| Compound | Space group | Case | Functional | Remark | Result |
|---|---|---|---|---|---|
| nitrogen interstitial in the subsurface region of NiSi2(111) (Si-terminated) | - | adsorbate density 5.9 N nm⁻² (3/cell), lowest-energy position of the weakest-bound atom for depths from 2.58 to 5.16 Å, remaining adsorbates on the surface | rev-vdW-DF2 | the layer reconstructs the surface, and other reconstructions may be lower; a whole plane shifted sideways, so it may depend on the slab's size | maximal host-lattice displacement u_max produced jointly by all N atoms in the cell 1.12 Å; lattice distortion energy of the host per cell, induced by all N atoms together 4.05 eV |
| uncovered (110) face of molybdenum | - | band of the antisymmetric deformation of CH3 bonded to Si (2 modes per cell) at the reacting site before the step F* + SiMe3* → SiMe3F (earlier: SiMe3F dissociates at its bond to F), slab model with a cell area of 1.1 nm² | r2SCAN+rVV10 | such values missed their lab check in r2SCAN+rVV10 | mean harmonic wavenumber weighted by IR intensity 1438 cm⁻¹; harmonic freq. (deuterated, H → D) 1039 cm⁻¹ |
| gas-phase abstraction TS connecting the reactants SiCl4 + GeH3 to the products SiCl3 + GeH3Cl | - | on the doublet potential energy surface | ωB97X-D3(BJ) | - | imaginary frequency ν‡ (absolute value) 383 cm⁻¹; length of the additional Si-Ge bond between the two reactants 4.75 Å; Mayer bond index of the additional Si–Ge bond joining the two reactants 0.14; sum of Hirshfeld atomic charges Σq over the fragment from reactant 1 -0.14 e; fragment spin population of reactant 1 0.61 |
| interstitial oxygen impurity just beneath the (10-10) face of ruthenium | - | adsorbate density 4.3 O nm⁻² (3/cell), lowest-energy position of the weakest-bound atom for depths from 2.15 to 4.3 Å, remaining adsorbates on the surface | BEEF-vdW on rescaled rev-vdW-DF2 geometries | the same calculation in rev-vdW-DF2 missed its lab check on pure metals | energy relative to adsorbed O 3.78 eV |
| AlN2Ti | I4_1/amd, no. 141 | Ar bound to the N vacancy, Ar environment Al_3Ti_3N_10, vacancy formation included, chemical potentials: Ar from Ar gas, removed N from the pure element | r2SCAN+rVV10 on rescaled r2SCAN geometries | not checked against measurements | E_sol (no ZPE) 12.39 eV; heat of solution with the ZPE correction calculated in r2SCAN 12.44 eV |
| low quartz (O2Si) | - | cadmium replacing silicon, charge state +1, total spin 3/2, approximate point group C1 | r2SCAN on HSE06 geometries | a lower, rearranged state exists | total net spin on cadmium atoms 0.01 electrons; total net spin on oxygen atoms 3.01 electrons; total net spin on silicon atoms -0.02 electrons |
| layered hexagonal Al0.67Sc0.33N doped with 16.7 cat% Y, held flat | - | in-plane lattice fixed to that of wurtzite (0001) at -2% biaxial strain, one Al24Sc16Y8N48 special quasirandom structure | r2SCAN+rVV10 | - | volume per cation 22.46 Å3; axial ratio 1.397; mean biaxial stress (tension positive) -22.9 GPa |
| zinc-blende-type Al0.75Sc0.25N alloyed with Zn and Ti at cation fractions of 8.33% and 8.33%, respectively | - | zero stress, one Al28Sc12Ti4Zn4N48 special quasirandom structure (SQS) | DFT (LDA) | not checked against measurements | lattice parameter a 4.488 Å |
| the reaction cyclo[CH2CH2CH2CH2CH2CH2CH2CH]* → cyclo[CH2CH2CH2CH2CH2CH2CHCH]* + H* on Pt(111) | - | - | rev-vdW-DF2 | - | C-H separation at the saddle point for the dissociating bond 1.50 Å; modulus of the imaginary harmonic frequency of the transition structure on a rigid slab 711 cm⁻¹; net QTAIM charge on the adsorbate in the transition state 0.26 e; zero-point energy correction to the forward activation energy -0.10 eV |
| gaseous MnCp(CO)(N2) | - | name: carbonyl(cyclopentadienyl)(dinitrogen)manganese | binary-encounter-Bethe (BEB) theory on Hartree-Fock orbitals with an ωB97M-V threshold | not checked against measurements; a ground state's spin is unsure | 8 eV total electron ionisation (EI) cross-section 0.182 Å²; 10 eV total electron ionisation (EI) cross-section 0.639 Å²; 12 eV total electron ionisation (EI) cross-section 1.49 Å²; 15 eV total electron ionisation (EI) cross-section 2.71 Å²; 20 eV total electron ionisation (EI) cross-section 5.76 Å²; 30 eV total electron ionisation (EI) cross-section 11.3 Å² |
| MoS2 monolayer after addition of H at an areal density of 1.4 per square nanometre | - | recoil ejection of H from the surface, topmost H, bonded to 1 surface S atom, initial velocity along the outward normal, 1.40 nm² supercell, T = 0 K | RPBE on r2SCAN geometries | not checked against measurements | single-point removal energy of neutral H with no geometry optimization 1.04 eV |
| adsorbate-free Ge(100) with buckled Ge-Ge dimers in a p(2×2) arrangement | - | W atom (in F4W; bonded to 4 F, and to 3 Ge of the surface) of the adsorbed product of the step WF5* → WF4* + F* (earlier: WF6 dissociates at its bond to F), surface concentration Γ = 0.78 nm⁻² | r2SCAN ΔSCF on r2SCAN+rVV10 geometries | not checked against measurements; the product may have lower forms; less sure, as electrons probably drifted into a level that the hole pulls down; less sure for a transition metal in a compound | W 4f7/2 binding energy shift relative to W bonded to 6 F in gas-phase WF6 -6.86 eV; W 4f7/2 final-state shift (screening part only) vs. W bonded to 6 F in WF6(g) -3.71 eV |
| the reaction Ir(cyclo[CH2CH2CHCHCH2CHCHCH])(EtCp)* → Ir(EtCp)* + cyclo[CH2CH2CHCHCH2CHCHCH]* on Ir(100) | - | - | harmonic transition-state theory on optB88-vdW//rev-vdW-DF2 | the same calculation in rev-vdW-DF2 missed its lab check on barriers; DFT didn't follow the whole path | log10 of the reverse rate constant in s⁻¹ at 300 °C, per site at unit coverages -8.8 |
| amorphous HfAl2O5 | - | one triplet O2 molecule, at one cell's bottleneck, in a ring of 6 Al, 1 Hf and 7 O atoms, centred 1.85 Å from the nearest atom of the undisturbed glass, closest contact O to O 2.13 Å, at the transition state | r2SCAN+rVV10 | a learned potential made the glass; bonds of the glass change; the search can miss sites where the gas takes an electron or reacts; for the intact gas, which may also react with the glass; the gas is partly an ion, which semilocal DFT favours; some of the gas's spin passes to the glass; one of the path's saddles is unconfirmed, so the barrier may be too low; a lower path may be missing | net charge of the molecule from Bader analysis -0.49 e; proportion of the isolated molecule's spin that remains localised on it 0.73; bond length of the molecule 1.286 Å; maximum displacement magnitude among the glass matrix atoms 1.24 Å; glass strain energy 3.23 eV |
| bond scission in adsorbed Ti(CH3)Cl yielding Ti(CH3)* + Cl* on the Si/Ti-terminated (131) plane of the C54 polymorph of TiSi2 (Miller indices for a < b < c) | - | - | r2SCAN+rVV10//rev-vdW-DF2 | the same calculation in rev-vdW-DF2 missed its lab check | activation barrier relative to the adsorbed reactant 1.46 eV |
| reaction Si2H6* → SiH3SiH2* + H* on Si-terminated CoSi2(111) precovered with 4.0 (Cp) per nm² | - | periodic surface cell of 1.49 square nanometres | harmonic transition-state theory on rev-vdW-DF2 | this method missed its lab check on clean surfaces' barriers; the layer has a lower arrangement that the search missed | log10(k1/s⁻¹), forward step, T = 200 °C 1.3; log10(k1/s⁻¹), forward step, T = 300 °C 3.1; log10(k1/s⁻¹), forward step, T = 400 °C 4.4; log10 of the probability of reaction per impinging gas molecule at 300 °C, provided the layer does not block it -8.9 |
| ZrO2, tetragonal, S.G. P42/nmc, N on 3.12% of anion sites, compensating O vacancies on 1.56% of O sites | - | clamping: polar-phase (111) plane at -2% biaxial strain, orientation: lowest in energy for this phase, cell: Zr32O61N2 | DFT-r2SCAN | the same calculation in r2SCAN+rVV10 missed its lab check | energy relative to the polar orthorhombic Pca2_1 film -3.9 meV per formula unit |
| Si vacancy with added 2 H near the interface of SiO2 on the polar faces of 4H-SiC | - | 0.7 Å deep in 4H-SiC, interface 1, Si-face (0001) 4H-SiC/SiO2 | HISS | one site in one model; the defect moves or rebonds away from this site; includes a wider rearrangement of the stack; a broken-symmetry spin state; not checked against measurements | E_bind(2 H) referenced to free atoms, positive for binding, q = 0 for both initial and final states 7.70 eV |
| SiH3SiH2 on CH3O-covered, Si-terminated NbSi2(10-12) (CH3O coverage 7.8 nm⁻²) | - | periodic surface cell of 1.53 square nanometres | RPBE//rev-vdW-DF2 | the same calculation in rev-vdW-DF2 missed its lab check on clean surfaces; the surface itself rearranges; an adsorbed state may be short-lived | E_f (vs. SiH4(g), H2(g)) 1.95 eV |
| bond scission of adsorbed RhCl(CO)2 that gives Rh(CO)2* and Cl* on rhodium (100) | - | - | harmonic transition-state theory on rev-vdW-DF2 | this method missed its lab check on barriers; it probably has a faster way to split | log10(k1/s⁻¹), forward step, T = 200 °C 11.5; log10(k1/s⁻¹), forward step, T = 300 °C 11.6; log10(k1/s⁻¹), forward step, T = 400 °C 11.7; log10 of the reverse rate constant in s⁻¹ at 300 °C, per site at unit coverages 7.4; log10 of the reactive sticking coefficient at 300 °C 0.0 |
| hydroxylated (0001) face of La2O3 in the hexagonal phase with an areal density of 10.0 OH per nm² | - | band of the bend of OH bonded to two La (mixed with the bend of OH bonded to three La; the 2nd highest in wavenumber of 3 such; one mode per cell) at the reacting site before the step O-H* + HfCl4 → O-HfCl3* + HCl, slab model with a cell area of 1.2 nm² | r2SCAN+rVV10 | such values missed their lab check in r2SCAN+rVV10; one of several forms of this termination | harm. freq. 631 cm⁻¹; harmonic freq. (deuterated, H → D) 466 cm⁻¹ |
| amorphous oxide of Ga and Zn in the atomic ratio 2:1 | - | O atom (bonded to 3 Ga; 3.72 Å from the defect) at an O vacancy holding one H (charge +1; as H on metal; the missing O was bonded to 2 Ga and 2 Zn; nearest metals Ga at 1.7 Å, Ga at 2.2 Å, Zn at 2.5 Å, Zn at 2.5 Å and Zn at 2.9 Å) | DFT-r2SCAN | such values missed their lab check; a learned potential made the glass | ¹⁷O quadrupole coupling C_Q (eQV_zz/h) 5.53 MHz; EFG asymmetry parameter η 0.21 |
| unpassivated clean InAs(110) surface | - | reaction P2(g) → P2* (adsorption of a growth species), 1.57 nm² simulation cell | ωB97M-V//r2SCAN+rVV10 | not checked against measurements | energy change on adsorption ΔE -0.48 eV |
| SiO2-covered GaN(1-100) | - | Ga atom (bonded to 3 N at 1.98 to 2.03 Å and 1 Ga at 2.62 Å; 1.8 Å from the defect's centre; 3.8 Å into the GaN from the interface) at an N vacancy (charge -1; 4.4 Å into the GaN from the interface) in a stack | HSE06 ΔSCF | atoms' shifts narrowly missed their lab check; one small model of the interface | ΔBE (Ga 2p, same atom, with defect minus without) -0.97 eV |
| gaseous NtBu | - | name: tert-butylnitrene | G0W0@ωB97X-D3(BJ)//ωB97X-D3(BJ) | not checked against measurements | ionisation energy of occupied level 7, counted from the highest, degenerate levels grouped 14.3 eV; ionisation energy of occupied level 8, counted from the highest, degenerate levels grouped 15.0 eV; ionisation energy of occupied level 9, counted from the highest, degenerate levels grouped 15.5 eV; ionisation energy of occupied level 10, counted from the highest, degenerate levels grouped 15.8 eV; ionisation energy of occupied level 11, counted from the highest, degenerate levels grouped 17.4 eV; ionisation energy of occupied level 12, counted from the highest, degenerate levels grouped 18.0 eV |
| grain-boundary diffusion of interstitial B along the Σ5 (210)[001] STGB of CsCl-type RuAl | - | - | DFT-r2SCAN | not checked against measurements | E_segr vs the same defect in bulk RuAl (<0 = bound) -1.20 eV |
| amorphous oxide of In and Zn in the atomic ratio 1:2 | - | In atom (neighbours O at 2.08, 2.13, 2.18, 2.19, 2.25 and 2.31 Å; nearest metal Zn at 3.04 Å), non-defective cell, melt-quench realization 6 | LAK ΔSCF on r2SCAN geometries | not checked against measurements; a learned potential made the glass | In 3d XPS binding energy shift vs. the mean over In atoms in the defect-free film -0.29 eV |
| second transition state in the aqueous cleavage of the Si-N bond of Si(OH)2-NH in the ring Si(OH)2NH(SiH2NH) (a cluster model of silicon nitride) by water (helped by H3PO4) | - | 3 further explicit waters, etchant at 1 mol/L, associative path; at this point: 2 H transfers | ωB97M-V/SMD//B3LYP-D4 | - | Wiberg bond index (WBI) for the Si-N bond to the departing group 0.61; IAO partial charge of the central Si 1.84 e; IAO charge q(N) of the leaving atom -1.12 e |
| GaInO4Zn | P2/m, no. 10 | hafnium–fluorine complex (Hf(In)–F(i)), with an ordered cation distribution, In sublattice site surrounded by 6 O at 2.19 Å on average, net spin moment 0 μB when the charge is +2 and 1 μB when it is +1 | DFT-r2SCAN | the same atoms are lower as another defect; a lower electronic state was found; one charge would lose its carrier to a band; one vibration describes it poorly; such barriers missed their lab check, and real ones can be far lower | classical thermal barrier for hole capture from the 1D configuration-coordinate model, starting charge state +1 1.13 eV |
| bixbyite In2O3 | - | gallium–fluorine complex (Ga(In)–F(i)), charge 0, spin 1/2, on the In site with 6 O at a mean 2.18 Å, about C1 symmetry, nucleus: In with 6 O at 2.13 to 2.24 Å, 3.47 Å from the atom with the most spin | r2SCAN on HSE06 geometries | the isotropic part lacks core polarization | A_iso(¹¹⁵In) -22.0 MHz; ¹¹⁵In anisotropic HF coupling A_aniso (A∥ = A_iso + 2A_aniso) -0.72 MHz |
| Si-I | - | gallium–tellurium complex (Ga(Si)–Te(Si)), charge 0, spin 1/2, about C3v symmetry, nucleus: Si with 4 Si at 2.35 to 2.36 Å, 3.65 Å from the atom with the most spin, mean of 6 alike | DFT-HSE06 | the cell is far too small for this state; sensitive to the k-mesh; the isotropic part lacks core polarization | isotropic ²⁹Si hyperfine parameter A_iso -10.3 MHz; A_dip(²⁹Si) (A∥ = A_iso + 2A_dip) -0.47 MHz |
| rocksalt MgO | - | platinum replacing magnesium, overall spin moment 1 μB when the defect charge is +1, 2 μB when it is 0 | DD-r2SCAN | such values missed their lab check | vertical emission energy for recombination of a conduction band electron with the defect in charge state +1 2.58 eV; vertical optical ionization energy, electron to the conduction band, initial charge state 0 6.22 eV; vertical luminescence energy for valence-band hole capture, initial defect charge 0 2.41 eV; E_abs for hole photoemission to the valence band from q = +1 (vertical) 6.04 eV |